Calculated properties

Calculations on a surface Hf atom (bonded to 4 O and 2 F, and to F of the adsorbate; 0.9 Å below the adsorbate-free surface's top heavy atom) beside intact adsorbed MoF6 on HfO2(001) (monoclinic, fluorinated, bridging F: 7.6 nm⁻²) (surface concentration Γ = 0.95 nm⁻²) with r2SCAN+rVV10 (remark: one of several forms of this termination; the surface is metastable, as it has a lower form; partly dissociated, with a bond stretched by over 18%; at best metastable, as a reacted form is lower) yield a minimum bond distance r_min(Hf–O) of 1.93 Å, a longest Hf–O bond length of 2.37 Å, a minimum bond distance r_min(Hf–F) of 2.08 Å, a longest Hf–F bond length of 2.16 Å and a Hf–F bond length to the adsorbate of 2.15 Å.